Computed values

* CaPtP in Pmc21: r2SCAN meta-GGA magnetic moment 0.00 Bohr magnetons per atom
* La3Ru2Ga2 in P21/m: r2SCAN meta-GGA bulk modulus B0 71 GPa
* FeSi-type RuSi in P213, He on Ru's site: a hydrogen-like model (on r²SCAN's band mass) (remark: a hydrogen-like estimate) acceptor transition level of the defect above the valence band maximum (HSE06) 0.01 eV, deepest defect transition level measured from the nearer of the VBM and CBM (HSE06) 0.04 eV
* Ni3Pt4Al in I4/mmm: r2SCAN meta-GGA ΔHf -0.42 eV atom⁻¹